First-principles data

[rev-vdW-DF2] pristine W(110), ordered monolayer of the phosphonic acid C11H23O3P (R-PO(OH)2 → RPO3H* + ½ H2, R = undec-10-enyl), 4.04 molecules per nm², 2 per cell (remark: this kind of calculation missed its lab check; such changes were mostly too negative): Φ_coated − Φ_uncoated = -2.64 eV